Relaxed structures from a DFT study of an O vacancy near the interface of HfSiO4 on Si(001)

They can include metastable forms and reference structures, such as a clean host or a free molecule. Learned potentials proposed many of the starting structures, and made any amorphous part.

A periodic cell (H4Hf19O87Si123, charge +1, net moment 1 μB), relaxed in r2SCAN:
233
Lattice="10.8885 0 0 0 10.8885 0 -1.2979 0.0441 32.6726" pbc="T T T"
O 9.27 1.378 0.048
O 1.212 4.037 0.054
O 3.657 6.783 0.128
Si 4.87 5.738 0.509
Si 5.692 10.284 0.516
Si 10.388 0.315 0.646
Si 8.098 2.412 0.572
Si 0.127 5.178 0.588
Si 2.275 2.953 0.749
Si 2.573 7.883 0.688
Si 7.457 8.642 0.657
Si 6.524 1.228 1.836
Si 9.265 4.087 1.777
Si 6.491 6.858 1.826
Si 3.836 9.529 1.813
Si 9.223 9.573 1.897
Si 1.049 1.423 2.008
Si 3.857 4.142 1.954
Si 1.101 6.731 2.063
Si 7.894 5.461 3.135
Si 5.208 2.676 3.194
Si 10.577 8.177 3.249
Si 2.473 10.89 3.212
Si 7.898 0.007 3.326
Si 10.578 2.796 3.312
Si 5.123 8.146 3.273
Si 2.512 5.44 3.405
Si 6.57 4.076 4.549
Si 3.817 1.361 4.594
Si 9.218 6.799 4.588
Si 1.104 9.53 4.588
Si 6.509 9.513 4.633
Si 9.248 1.399 4.659
Si 1.084 4.088 4.688
Si 3.835 6.831 4.718
Si 10.64 0.015 5.963
Si 2.454 2.698 5.993
Si 7.897 2.756 5.994
Si 5.224 5.426 5.975
Si 10.597 5.473 5.988
Si 7.875 8.147 5.982
Si 2.442 8.197 6.013
Si 5.162 10.894 5.981
Si 6.534 1.374 7.33
Si 3.832 4.079 7.323
Si 1.077 6.822 7.348
Si 9.264 9.53 7.308
Si 1.099 1.348 7.372
Si 9.262 4.103 7.37
Si 6.549 6.786 7.38
Si 3.812 9.547 7.377
Si -0.262 2.728 8.721
Si 5.188 2.733 8.69
Si 2.463 5.448 8.673
Si -0.274 8.186 8.692
Si 5.176 8.164 8.726
Si 2.457 10.895 8.748
Si 7.9 10.886 8.671
Si 7.914 5.447 8.751
Si 3.851 1.384 10.065
Si 9.235 1.353 10.056
Si 1.13 4.094 10.066
Si 6.532 4.074 10.088
Si 3.797 6.795 10.076
Si 9.279 6.837 10.08
Si 1.083 9.512 10.082
Si 6.566 9.531 10.074
Si 5.205 0.021 11.416
Si 2.518 2.75 11.42
Si 7.872 2.688 11.441
Si 5.174 5.449 11.433
Si -0.226 5.479 11.403
Si 2.439 8.15 11.448
Si -0.295 10.877 11.402
Si 7.92 8.175 11.455
Si 1.126 1.344 12.67
Si 9.274 4.102 12.685
Si 3.839 9.54 12.743
Si 3.861 4.095 12.85
Si 6.537 6.807 12.791
Si 9.269 9.541 12.84
Si 6.516 1.341 12.871
Si 1.095 6.801 12.86
Si -0.196 2.75 13.928
Si 2.439 10.876 14.042
Si 7.903 5.392 14.062
Si 5.197 8.225 14.114
Si 2.502 5.46 14.203
Si -0.281 8.17 14.217
Si 7.886 10.861 14.224
Si 5.179 2.719 14.261
Si 9.366 1.449 15.304
Si 1.083 4.036 15.419
Si 3.663 1.348 15.507
Si 3.915 6.843 15.529
Si 9.139 6.807 15.476
Si 1.184 9.53 15.522
Si 6.645 4.058 15.571
Si 6.542 9.46 15.648
Si -0.446 5.287 16.623
Si -0.094 0.221 16.652
Si 5.677 5.859 16.696
Si 8.396 2.982 16.758
Si 7.339 7.548 16.841
Si 4.91 10.732 16.758
Si 2.039 2.457 16.863
Si 2.806 8.417 16.859
O 9.413 4.183 17.293
O 0.916 1.319 17.474
O 3.886 9.589 17.594
H 9.974 10.394 17.663
O 0.378 6.118 17.788
O 5.407 0.773 18.031
O 8.194 2.066 18.084
H 5.293 5.527 18.092
O 2.415 3.033 18.351
O 2.339 7.962 18.408
O 7.602 7.627 18.49
Hf 0.645 7.14 19.378
Si 4.782 1.016 19.478
O 3.153 0.647 19.565
O 9.967 8.559 19.744
O -0.291 0.495 19.837
Hf 3.247 9.431 19.789
Hf 8.861 1.79 19.886
Hf 1.509 2.109 19.871
O 5.094 2.489 20.023
O 9.775 5.925 20.049
O -0.119 3.306 20.15
O 4.225 5.115 20.19
O 1.324 9.302 20.188
O 7.51 0.5 20.322
Hf 8.223 7.383 20.307
Si -0.184 9.87 20.433
O 5.213 10.583 20.408
O 8.31 3.648 20.49
Si 9.698 4.417 20.734
O 1.874 6.327 20.705
O 4.039 7.839 20.722
Si 4.249 3.619 20.843
O 2.734 3.137 21.022
Si 3.471 6.309 20.978
O 7.654 9.123 21.266
Si 6.613 10.451 21.385
O 6.828 6.457 21.58
O 1.412 1.035 21.964
O -0.503 9.843 22.019
O 3.164 9.899 22.041
O 9.456 1.611 22.074
O 5.109 3.821 22.238
O 9.889 4.752 22.329
O 9.191 7.39 22.319
O 6.848 0.76 22.634
O 3.937 6.245 22.557
O 5.76 9.388 22.558
Si 2.73 0.421 22.741
O 3.936 1.431 22.938
Si 8.201 1.637 23.091
Hf 4.11 8.308 23.087
Hf 6.047 5.45 23.175
Si 9.441 6.042 23.197
Hf 7.364 8.145 23.173
Hf -0.085 0.304 23.29
O 7.44 2.985 23.514
Hf 5.498 2.366 23.759
O 2.028 7.902 23.84
O 7.971 5.956 23.923
O 5.684 7.252 23.985
O 1.931 10.902 24.142
O -0.211 6.352 24.204
O 9.022 0.893 24.306
Si 1.331 6.613 24.511
O 7.806 9.249 24.661
O 2.158 5.211 24.779
O -0.179 9.816 24.927
O 5.487 4.176 24.989
O 3.982 9.21 25.013
O 5.644 0.983 25.099
Hf 1.828 9.374 25.635
Hf 8.94 10.294 25.818
O 1.509 7.019 26.16
Si 2.095 5.409 26.421
Si 4.504 9.134 26.585
Si 5.83 0.953 26.675
O -1.066 1.11 26.917
O 7.407 0.648 26.981
O 5.586 7.987 26.961
O 1.259 10.684 27.011
Hf 5.504 4.329 27.081
O 0.867 4.604 27.086
O 5.391 2.408 27.214
O 3.431 5.015 27.233
O 5.03 10.544 27.218
O 3.064 8.952 27.275
O 9.027 9.09 27.368
O 7.424 4.569 27.64
Si 0.245 0.741 27.749
O 1.073 2.05 28.327
Si 5.806 7.564 28.555
Hf 8.41 1.045 28.702
O 5.167 6.075 28.695
O 9.409 3.109 28.858
Hf 0.436 4.087 28.872
Si 8.425 4.472 28.925
O 7.405 7.606 28.885
Si 8.499 8.82 28.869
O 3.49 1 29.039
O -0.516 0.186 29.098
O 9.719 5.501 29.116
O 5.01 3.712 29.498
O 4.983 8.571 29.479
O 7.879 10.188 29.453
Si 2.227 1.783 29.574
O 6.974 1.966 29.622
Hf 3.626 9.98 29.739
O 2.293 3.406 29.832
Hf 3.597 5.104 29.778
O 1.395 5.724 29.778
O -1.051 8.442 29.771
O 1.903 9.145 29.91
O 7.488 4.426 30.242
Si 6.335 3.256 30.348
Hf -0.175 6.83 30.567
O 1.472 0.887 30.671
Hf 0.317 10.099 30.703
O 3.982 5.35 31.623
O 4.05 10.465 31.585
O 6.011 3.009 31.9
O 9.519 6.06 31.852
O 0.476 8.268 31.92
H 6.555 8.307 31.941
O -0.981 10.691 32.033
H 1.702 2.349 32.317

A periodic cell (H4Hf19O87Si123, charge +2), relaxed in HSE06:
233
Lattice="10.8885 0 0 0 10.8885 0 -1.2979 0.0441 32.6726" pbc="T T T"
O 9.277 1.377 0.068
O 1.206 4.038 0.091
O 3.667 6.789 0.155
Si 4.872 5.739 0.522
Si 8.104 2.411 0.574
Si 0.125 5.179 0.608
Si 5.699 10.292 0.576
Si 10.394 0.314 0.66
Si 2.575 7.884 0.693
Si 7.455 8.65 0.695
Si 2.271 2.955 0.769
Si 9.265 4.084 1.787
Si 6.491 6.856 1.842
Si 3.833 9.523 1.837
Si 6.538 1.24 1.86
Si 9.227 9.58 1.916
Si 1.049 1.423 2.025
Si 3.858 4.144 1.964
Si 1.103 6.736 2.072
Si 7.896 5.46 3.139
Si 5.211 2.682 3.202
Si 2.473 10.89 3.221
Si 7.905 0.013 3.34
Si 10.576 2.798 3.319
Si 5.123 8.143 3.283
Si 10.581 8.18 3.255
Si 2.514 5.444 3.409
Si 3.82 1.363 4.592
Si 6.572 4.079 4.55
Si 9.22 6.8 4.585
Si 1.106 9.531 4.59
Si 6.511 9.513 4.631
Si 9.253 1.403 4.666
Si 1.086 4.091 4.686
Si 3.836 6.83 4.722
Si 10.644 0.016 5.959
Si 2.456 2.7 5.984
Si 7.898 2.76 5.991
Si 5.226 5.427 5.97
Si 10.599 5.474 5.98
Si 7.877 8.148 5.974
Si 2.444 8.199 6.008
Si 5.164 10.895 5.974
Si 6.535 1.375 7.317
Si 3.833 4.08 7.309
Si 1.078 6.824 7.335
Si 9.266 9.53 7.294
Si 1.102 1.35 7.359
Si 9.264 4.105 7.358
Si 6.551 6.788 7.367
Si 3.814 9.549 7.365
Si -0.26 2.729 8.703
Si 5.189 2.734 8.673
Si 2.464 5.449 8.654
Si 7.915 5.447 8.735
Si -0.273 8.187 8.675
Si 5.178 8.165 8.708
Si 2.459 10.896 8.732
Si 7.903 10.887 8.651
Si 3.851 1.386 10.042
Si 9.237 1.354 10.033
Si 1.132 4.095 10.04
Si 6.569 9.533 10.048
Si 6.532 4.074 10.066
Si 3.798 6.797 10.051
Si 9.282 6.837 10.056
Si 1.083 9.514 10.06
Si 5.209 0.024 11.388
Si 7.873 2.688 11.418
Si 2.52 2.754 11.399
Si 5.171 5.449 11.409
Si -0.223 5.477 11.378
Si 2.44 8.15 11.425
Si 7.922 8.177 11.429
Si -0.296 10.879 11.38
Si 1.126 1.349 12.644
Si 9.275 4.103 12.657
Si 3.846 9.541 12.709
Si 6.515 1.343 12.842
Si 3.861 4.098 12.827
Si 1.098 6.796 12.829
Si 6.535 6.807 12.757
Si 9.268 9.542 12.811
Si -0.199 2.751 13.922
Si 7.901 5.393 14.046
Si 2.45 10.882 14.022
Si 5.195 8.223 14.1
Si 5.181 2.723 14.241
Si 2.502 5.459 14.189
Si -0.28 8.165 14.184
Si 7.881 10.859 14.198
Si 9.358 1.437 15.283
Si 1.082 4.042 15.411
Si 3.673 1.355 15.49
Si 3.915 6.841 15.515
Si 9.141 6.812 15.451
Si 1.189 9.518 15.475
Si 6.643 4.061 15.556
Si 6.538 9.47 15.629
Si -0.095 0.197 16.617
Si -0.445 5.301 16.621
Si 5.682 5.865 16.689
Si 8.401 2.977 16.756
Si 7.349 7.558 16.843
Si 4.906 10.737 16.763
Si 2.031 2.446 16.863
Si 2.806 8.426 16.862
O 9.408 4.193 17.257
O 0.92 1.288 17.396
O 3.885 9.595 17.575
H 9.998 10.369 17.644
O 0.366 6.139 17.775
O 5.395 0.78 18.027
O 8.226 2.065 18.077
H 5.301 5.542 18.087
O 2.377 3.01 18.351
O 2.322 7.991 18.395
O 7.619 7.623 18.477
Hf 0.648 7.143 19.384
Si 4.788 1.022 19.483
O 3.159 0.659 19.568
O 9.977 8.561 19.742
O -0.287 0.494 19.83
Hf 3.246 9.447 19.819
Hf 8.863 1.786 19.899
Hf 1.526 2.128 19.932
O 5.099 2.497 20.015
O 9.79 5.928 20.05
O -0.107 3.311 20.169
O 4.251 5.124 20.185
O 1.324 9.296 20.197
O 7.5 0.504 20.306
Hf 8.226 7.385 20.313
Si -0.181 9.873 20.437
O 5.213 10.588 20.402
O 8.325 3.655 20.471
Si 9.704 4.422 20.738
O 1.9 6.331 20.68
O 4.048 7.846 20.699
Si 4.279 3.634 20.847
O 2.762 3.164 21.034
Si 3.492 6.319 20.968
O 7.66 9.126 21.252
Si 6.619 10.451 21.38
O 6.84 6.471 21.579
O 1.425 1.049 21.965
O -0.498 9.855 22.015
O 3.173 9.916 22.042
O 9.441 1.606 22.072
O 5.135 3.829 22.236
O 9.883 4.756 22.328
O 9.193 7.39 22.305
O 3.952 6.261 22.543
O 5.766 9.382 22.539
O 6.862 0.734 22.627
Si 2.735 0.435 22.753
O 3.928 1.45 22.972
Si 8.192 1.62 23.096
Hf 4.12 8.319 23.102
Hf 6.053 5.464 23.179
Si 9.444 6.049 23.192
Hf 7.372 8.156 23.169
Hf -0.086 0.306 23.3
O 7.43 2.965 23.515
Hf 5.49 2.394 23.795
O 7.975 5.97 23.913
O 2.037 7.895 23.852
O 5.692 7.263 23.979
O 1.922 10.906 24.135
O -0.205 6.359 24.188
O 9.03 0.894 24.307
Si 1.333 6.605 24.515
O 7.828 9.246 24.657
O 2.155 5.202 24.774
O -0.184 9.83 24.924
O 5.488 4.194 24.984
O 3.984 9.221 25.005
O 5.693 0.983 25.09
Hf 1.819 9.378 25.631
Hf 8.934 10.297 25.831
O 1.501 6.996 26.159
Si 2.095 5.396 26.417
Si 4.487 9.146 26.584
Si 5.835 0.953 26.669
O 9.815 1.109 26.933
O 7.401 0.631 27.001
O 5.571 8.009 26.972
O 1.25 10.696 26.999
Hf 5.501 4.336 27.101
O 0.876 4.591 27.086
O 5.397 2.414 27.19
O 3.434 5.012 27.225
O 3.041 8.943 27.241
O 4.999 10.566 27.196
O 9.028 9.096 27.379
O 7.417 4.58 27.656
Si 0.246 0.743 27.754
O 1.073 2.048 28.336
Si 5.79 7.589 28.564
Hf 8.413 1.049 28.712
O 5.139 6.106 28.71
O 9.406 3.113 28.858
Hf 0.434 4.088 28.871
Si 8.423 4.471 28.932
O 7.389 7.629 28.89
Si 8.498 8.827 28.877
O -0.509 0.19 29.104
O 3.492 1.012 29.08
O 9.718 5.495 29.126
O 5.022 3.734 29.495
O 4.98 8.609 29.483
O 7.895 10.195 29.47
Si 2.217 1.789 29.589
O 6.974 1.975 29.62
O 2.287 3.412 29.834
Hf 3.59 5.11 29.797
O 1.384 5.721 29.787
O -1.054 8.438 29.779
Hf 3.644 10.015 29.815
O 1.922 9.182 29.943
O 7.493 4.426 30.251
Si 6.34 3.261 30.35
Hf -0.19 6.822 30.577
O 1.462 0.902 30.686
Hf 0.314 10.103 30.711
O 3.975 5.347 31.64
O 4.062 10.492 31.652
O 6.021 3.005 31.902
O 9.519 6.055 31.874
O 0.484 8.261 31.922
H 6.545 8.327 31.977
O -0.967 10.686 32.061
H 1.687 2.351 32.331

A periodic cell (H4Hf19O87Si123, charge +1, net moment 1 μB), relaxed in HSE06:
233
Lattice="10.8885 0 0 0 10.8885 0 -1.2979 0.0441 32.6726" pbc="T T T"
O 9.279 1.382 0.123
O 1.21 3.993 0.102
O 3.645 6.785 0.161
Si 4.867 5.74 0.479
Si 5.673 10.249 0.468
Si 8.117 2.423 0.633
Si 0.161 5.176 0.572
Si 10.382 0.304 0.695
Si 2.563 7.884 0.707
Si 7.455 8.636 0.662
Si 2.28 2.925 0.783
Si 6.508 1.204 1.814
Si 9.294 4.103 1.795
Si 6.485 6.85 1.819
Si 3.844 9.52 1.822
Si 3.866 4.143 1.947
Si 9.206 9.562 1.92
Si 1.052 1.409 2.044
Si 1.101 6.723 2.075
Si 7.896 5.464 3.128
Si 5.21 2.666 3.177
Si 2.484 10.877 3.221
Si 10.587 2.802 3.326
Si 5.128 8.139 3.268
Si 10.573 8.166 3.251
Si 7.877 10.89 3.323
Si 2.518 5.432 3.401
Si 6.572 4.068 4.528
Si 3.822 1.361 4.586
Si 9.239 1.398 4.643
Si 9.213 6.796 4.586
Si 1.104 9.52 4.579
Si 6.504 9.505 4.631
Si 1.094 4.088 4.691
Si 3.837 6.827 4.708
Si 10.637 0.013 5.94
Si 2.46 2.694 5.985
Si 7.894 2.755 5.978
Si 5.227 5.42 5.953
Si 10.597 5.471 5.976
Si 7.874 8.146 5.974
Si 2.442 8.192 5.998
Si 5.16 10.892 5.97
Si 1.095 1.344 7.348
Si 6.533 1.374 7.31
Si 3.836 4.079 7.303
Si 9.26 4.1 7.349
Si 1.076 6.823 7.329
Si 9.266 9.531 7.287
Si 6.546 6.782 7.358
Si 3.807 9.546 7.357
Si 2.464 5.45 8.645
Si 7.902 10.889 8.644
Si -0.264 2.725 8.694
Si 5.188 2.734 8.668
Si 7.911 5.444 8.727
Si -0.275 8.188 8.67
Si 5.173 8.163 8.698
Si 2.452 10.893 8.724
Si 3.845 1.387 10.033
Si 9.234 1.355 10.028
Si 1.128 4.097 10.026
Si 3.795 6.798 10.046
Si 9.276 6.836 10.048
Si 6.565 9.533 10.035
Si 6.529 4.075 10.064
Si 1.08 9.514 10.057
Si 5.206 0.025 11.377
Si 7.87 2.689 11.415
Si 2.516 2.762 11.386
Si -0.227 5.477 11.368
Si 5.168 5.452 11.406
Si 2.438 8.152 11.422
Si 7.914 8.177 11.419
Si -0.299 10.88 11.377
Si 1.122 1.362 12.631
Si 9.27 4.107 12.654
Si 3.848 9.544 12.702
Si 6.509 1.343 12.836
Si 3.855 4.103 12.821
Si 1.093 6.795 12.821
Si 6.53 6.813 12.757
Si 9.257 9.542 12.801
Si -0.206 2.754 13.918
Si 7.899 5.4 14.046
Si 2.457 10.902 13.998
Si 5.191 8.228 14.105
Si 5.178 2.731 14.232
Si 2.497 5.463 14.188
Si -0.292 8.162 14.169
Si 7.871 10.856 14.194
Si 9.344 1.439 15.274
Si 1.075 4.044 15.407
Si 1.18 9.539 15.421
Si 3.679 1.363 15.484
Si 9.137 6.813 15.458
Si 3.901 6.852 15.519
Si 6.636 4.07 15.553
Si 6.536 9.472 15.64
Si -0.102 0.194 16.592
Si -0.45 5.297 16.629
Si 5.673 5.875 16.69
Si 8.385 2.969 16.757
Si 2.772 8.466 16.823
Si 4.904 10.748 16.771
Si 2.028 2.444 16.853
Si 7.351 7.559 16.865
O 9.397 4.183 17.246
O 0.917 1.281 17.361
O 3.864 9.61 17.536
H 10.008 10.351 17.621
O 0.356 6.121 17.784
O 5.391 0.773 18.047
O 8.205 2.051 18.07
H 5.289 5.531 18.08
O 2.372 3.004 18.336
O 2.195 8.085 18.322
O 7.633 7.617 18.491
Hf 0.636 7.159 19.386
Si 4.786 1.022 19.51
O 3.16 0.665 19.562
O -0.305 0.494 19.82
O 9.961 8.579 19.771
Hf 3.229 9.441 19.813
Hf 8.849 1.782 19.903
Hf 1.519 2.135 19.936
O 5.094 2.495 20.049
O 4.288 5.104 20.15
O 9.79 5.939 20.059
O -0.114 3.317 20.165
O 1.309 9.287 20.242
Hf 8.23 7.394 20.348
O 4.172 7.812 20.332
O 7.494 0.509 20.361
O 8.318 3.665 20.439
O 5.209 10.597 20.434
Si -0.189 9.886 20.469
O 1.975 6.387 20.594
Si 9.694 4.428 20.738
Si 3.581 6.385 20.848
Si 4.263 3.647 20.857
O 2.74 3.193 21.025
O 7.642 9.126 21.29
Si 6.595 10.447 21.431
O 6.878 6.452 21.602
O 1.451 1.023 21.883
O 3.181 9.832 22.028
O -0.523 9.912 22.042
O 9.426 1.664 22.058
O 5.067 3.861 22.273
O 9.86 4.753 22.326
O 9.219 7.4 22.339
O 4.016 6.403 22.426
O 5.755 9.385 22.597
Si 2.742 0.387 22.692
O 6.841 0.772 22.669
O 3.967 1.385 22.849
Si 8.184 1.687 23.089
Hf 6.1 5.447 23.205
Si 9.494 6.054 23.224
Hf 7.381 8.153 23.209
Hf -0.078 0.389 23.3
Hf 4.092 8.323 23.268
O 7.388 3.031 23.455
Hf 5.468 2.351 23.74
O 8.011 5.977 23.94
O 2.106 7.925 23.926
O 5.713 7.231 24.033
O 1.934 0.064 24.079
O -0.132 6.275 24.192
O 9.017 1.003 24.314
O 7.867 9.3 24.639
Si 1.252 6.829 24.809
O -0.179 10.042 24.932
O 5.505 4.18 24.994
O 5.592 1.04 25.141
O 2.257 5.581 25.129
O 4.006 9.249 25.122
Hf 1.786 9.455 25.721
Hf 8.94 10.377 25.835
O 0.959 7.715 26.12
Si 2.305 4.413 26.255
Si 5.859 0.978 26.704
Si 4.523 9.18 26.677
O 7.438 0.687 26.974
O -1.066 1.169 26.977
O 5.597 8.017 26.991
Hf 5.583 4.316 27.088
O 0.895 4.448 27.071
O 1.254 10.746 27.114
O 5.485 2.413 27.295
O 5.104 10.571 27.282
O 3.497 4.605 27.371
O 3.114 9.055 27.426
O 8.995 9.16 27.377
O 7.498 4.572 27.678
Si 0.225 0.786 27.823
O 1.071 2.057 28.431
O 5.176 6.031 28.6
Si 5.803 7.535 28.559
Hf 8.404 1.063 28.736
O 9.442 3.124 28.928
Hf 0.466 4.088 28.895
O 7.397 7.619 28.896
Si 8.48 8.844 28.871
Si 8.474 4.489 28.967
O 3.457 0.935 29.102
O -1.119 5.519 29.125
O -0.553 0.229 29.16
O 4.937 8.468 29.52
O 7.854 10.203 29.467
O 5.072 3.708 29.597
Si 2.228 1.752 29.655
O 7.038 1.988 29.736
Hf 3.619 5.041 29.744
Hf 3.536 9.866 29.674
O 1.435 5.714 29.777
O -1.076 8.459 29.782
O 2.312 3.372 29.922
O 1.797 9.065 29.924
O 7.539 4.467 30.287
Si 6.401 3.29 30.425
Hf -0.107 6.866 30.523
O 1.461 0.848 30.738
Hf 0.275 10.098 30.738
O 3.972 5.377 31.606
O 3.992 10.352 31.557
O -1.257 6.049 31.835
O 6.068 3.072 31.979
O 0.455 8.284 31.967
H 6.585 8.287 31.965
O -1.004 10.671 32.091
H 1.702 2.299 32.363

A periodic cell (H4Hf19O87Si123), relaxed in HSE06:
233
Lattice="10.8885 0 0 0 10.8885 0 -1.2979 0.0441 32.6726" pbc="T T T"
O 1.195 3.934 0.104
O 3.597 6.822 0.091
O 9.252 1.432 0.165
Si 4.822 5.771 0.434
Si 0.255 5.232 0.46
Si 5.621 10.253 0.466
Si 8.116 2.512 0.636
Si 7.424 8.662 0.648
Si 10.351 0.349 0.711
Si 2.549 7.929 0.726
Si 2.277 2.884 0.764
Si 9.333 4.192 1.741
Si 6.485 1.25 1.767
Si 6.447 6.873 1.798
Si 3.844 4.155 1.91
Si 3.839 9.529 1.867
Si 9.184 9.578 1.902
Si 1.042 1.414 2.063
Si 1.102 6.736 2.064
Si 7.888 5.495 3.093
Si 5.193 2.692 3.155
Si 10.556 8.178 3.231
Si 2.468 10.886 3.243
Si 7.851 0.038 3.288
Si 10.579 2.854 3.298
Si 5.123 8.15 3.286
Si 2.504 5.434 3.387
Si 6.564 4.092 4.501
Si 3.809 1.39 4.581
Si 9.223 1.433 4.608
Si 9.189 6.822 4.571
Si 1.079 9.528 4.577
Si 6.497 9.537 4.622
Si 1.081 4.108 4.69
Si 3.82 6.831 4.702
Si 10.612 0.038 5.919
Si 5.217 5.432 5.943
Si 5.145 0.028 5.963
Si 2.444 2.715 5.984
Si 7.876 2.776 5.958
Si 10.575 5.494 5.963
Si 2.422 8.2 5.991
Si 7.862 8.174 5.966
Si 1.073 1.361 7.336
Si 6.517 1.397 7.302
Si 3.822 4.098 7.3
Si 9.238 4.12 7.336
Si 1.051 6.841 7.323
Si 6.529 6.804 7.346
Si 3.787 9.565 7.344
Si 9.25 9.558 7.28
Si 7.882 0.02 8.637
Si 2.442 5.47 8.636
Si 2.429 0.021 8.716
Si -0.287 2.743 8.681
Si 5.17 2.752 8.667
Si 7.89 5.462 8.718
Si -0.295 8.209 8.666
Si 5.151 8.181 8.687
Si 3.822 1.404 10.028
Si 9.214 1.374 10.022
Si 1.105 4.114 10.015
Si 3.769 6.82 10.038
Si 9.252 6.856 10.042
Si 6.541 9.552 10.027
Si 6.508 4.096 10.063
Si 1.061 9.53 10.056
Si 5.183 0.039 11.373
Si 7.847 2.702 11.412
Si 2.492 2.785 11.379
Si -0.253 5.49 11.359
Si 5.138 5.475 11.4
Si 2.419 8.169 11.425
Si 7.884 8.193 11.415
Si -0.321 10.898 11.372
Si 1.103 1.382 12.622
Si 9.246 4.12 12.649
Si 3.832 9.561 12.709
Si 6.483 1.356 12.836
Si 3.829 4.127 12.821
Si 1.068 6.804 12.813
Si 6.491 6.836 12.758
Si 9.228 9.561 12.793
Si -0.232 2.761 13.914
Si 2.444 0.046 13.993
Si 7.852 5.404 14.029
Si -0.322 8.173 14.148
Si 5.168 8.252 14.133
Si 5.152 2.75 14.23
Si 2.469 5.481 14.196
Si 7.839 10.863 14.199
Si 9.308 1.452 15.271
Si 1.054 4.039 15.404
Si 9.084 6.825 15.416
Si 1.153 9.562 15.379
Si 3.667 1.387 15.498
Si 3.856 6.883 15.54
Si 6.606 4.078 15.562
Si 6.516 9.498 15.683
Si -0.136 0.191 16.567
Si -0.502 5.303 16.562
Si 5.627 5.882 16.694
Si 8.359 2.966 16.782
Si 2.736 8.541 16.819
Si 4.891 10.8 16.826
Si 2.001 2.44 16.873
Si 7.325 7.546 16.879
O 9.361 4.203 17.221
O 0.895 1.263 17.321
O 3.841 9.654 17.523
H 9.981 10.338 17.593
O 0.312 6.179 17.659
O 5.341 0.829 18.117
O 8.212 2.051 18.093
H 5.245 5.52 18.081
O 2.066 8.225 18.278
O 2.343 2.962 18.365
O 7.64 7.535 18.49
Hf 0.59 7.156 19.294
O 3.149 0.653 19.637
Si 4.779 1.006 19.617
O -0.314 0.441 19.828
O 9.928 8.555 19.759
Hf 3.195 9.43 19.909
Hf 8.834 1.718 19.951
Hf 1.514 2.102 19.997
O 9.813 5.88 20.006
O 4.144 7.741 20.084
O -0.122 3.255 20.155
O 7.498 0.392 20.308
O 5.081 2.444 20.266
O 4.35 5.049 20.29
O 1.958 6.239 20.294
O 8.325 3.632 20.445
Hf 8.249 7.292 20.357
O 1.279 9.212 20.359
Si -0.224 9.836 20.5
O 5.195 10.543 20.478
Si 9.709 4.386 20.722
Si 3.515 6.378 20.733
Si 4.237 3.621 21.039
O 2.697 3.179 21.101
O 7.588 8.984 21.265
Si 6.618 10.364 21.446
O 7.064 6.214 21.656
O 1.356 0.95 21.905
O 9.325 1.637 22.099
O 3.183 9.819 22.088
O -0.641 9.889 22.051
O 9.951 4.733 22.293
O 3.597 6.607 22.307
O 9.293 7.359 22.343
O 4.878 3.878 22.546
O 5.737 9.246 22.607
O 6.9 0.576 22.659
Si 2.624 0.322 22.762
O 3.681 1.467 23.074
Si 8.018 1.669 23.114
Si 9.666 6.038 23.219
Hf 7.344 7.997 23.188
Hf -0.216 0.363 23.317
Hf 6.583 5.027 23.317
Hf 4.131 8.2 23.342
O 7.39 3.132 23.351
O 5.735 6.958 23.879
O 2.087 7.972 24.044
O 8.256 5.912 24.057
O 1.792 10.879 24.123
O 0.054 6.175 24.17
O 8.891 0.982 24.345
Hf 4.458 2.815 24.293
O 7.817 9.127 24.664
Si 1.366 6.769 24.886
O 5.569 1.421 25.027
O -0.273 9.98 24.951
O 5.606 4.394 25.171
O 2.463 5.611 25.175
O 3.95 9.211 25.18
Hf 1.711 9.391 25.736
Hf 8.836 10.302 25.799
Si 2.636 4.257 26.105
O 0.977 7.621 26.208
Si 5.885 1.139 26.568
Si 4.504 9.3 26.703
O 7.415 0.686 26.88
O 1.149 4.186 26.863
O 9.808 1.153 26.953
O 5.023 10.776 27.047
O 5.638 8.213 27.088
Hf 5.714 4.455 27.242
O 1.15 10.593 27.219
O 5.653 2.523 27.327
O 3.606 4.593 27.448
O 8.96 9.167 27.414
O 3.144 9.127 27.539
O 7.634 4.757 27.735
Si 0.18 0.754 27.828
O 1.117 1.987 28.387
O 5.165 6.17 28.638
Si 5.776 7.676 28.636
Hf 8.384 1.099 28.656
Hf 0.624 4.094 28.692
O 9.582 3.223 28.826
Si 8.454 8.895 28.913
Si 8.671 4.611 28.964
O -0.899 5.618 29.027
O 7.357 7.695 29.014
O 3.526 0.836 29.072
O -0.622 0.308 29.196
O 5.291 3.849 29.549
O 7.82 10.276 29.454
Si 2.291 1.683 29.569
O 1.623 5.709 29.608
O 4.881 8.578 29.607
Hf 3.668 5.034 29.69
Hf 3.322 9.783 29.698
O 7.194 2.093 29.788
O -1.107 8.506 29.831
O 2.4 3.296 29.859
O 1.589 8.768 29.929
O 7.769 4.558 30.319
Si 6.583 3.423 30.431
Hf 0.179 7.005 30.379
O 1.564 0.647 30.594
Hf 0.164 10.089 30.748
O 3.949 5.377 31.588
O 3.833 10.264 31.593
O -0.923 6.086 31.72
O 6.15 3.213 31.964
H 6.556 8.309 31.953
O 0.406 8.42 32.059
O -1.043 10.782 32.076
H 1.67 2.227 32.334
